Calculated properties

We ran DD-r2SCAN on a Re atom occupying an In lattice site (ReIn) in bixbyite In2O3 (on the In site with 6 O neighbours at a mean 2.19 Å, net spin 0 μB at charge +4 and 1 μB at charge +3) (remark: the host also self-traps holes; such values missed their lab check) and found that its vertical photoluminescence energy for hole capture at charge +3 is 0.15 eV and its vertical optical ionization energy, hole to the valence band, initial charge state +4 is 1.83 eV.